Simulation summary

Compound & Symmetry & Functional & Formation energy [eV/atom] \\
\hline
MnFeSi$_{4}$ & P4/mmm & r2SCAN & -0.20 \\